r2SCAN+SOC run on SnCu₂Te₃ in Cm, #8 finished: density of states within about 0.4 eV of the Fermi level = 0.173 states/eV per atom